At the r2SCAN+rVV10 level, BeAg2SnTe4 (I-42m) (remark: doubtful: it includes the strain energy of another functional's geometry) shows a formation energy from the elements of -0.18 eV per atom.
According to PET-MAD-S 1.6 (machine-learned potential), trigonal BaNb2F6 (barium niobium fluoride) (P-31m, no. 162) has a formation energy from the elements of -3.00 eV per atom.
At the PBEsol level, monoclinic Ir-Ag compound Ir2Ag5 (C2/m, no. 12) shows a formation energy from the elements of 0.35 eV per atom.
At the AM05 level, trigonal Be3Cd3S2Se4 (P3m1, no. 156) shows a formation energy from the elements of -0.57 eV per atom.